Compound	Space group	Case	Functional	N(E) within ~0.4 eV of EF [states/eV per atom]
tetragonal CaRhAl₅	P4/mmm, No. 123	lanthanum substitutional on calcium, 1-in-4 replacement	TM	0.326